DFT results

[r2SCAN] Cs2AuI (space group Fm-3m), gap: G0W0, wavelength: 589, thickness: 500: calculated Kane energy of the transition across the least direct gap = 3.88 eV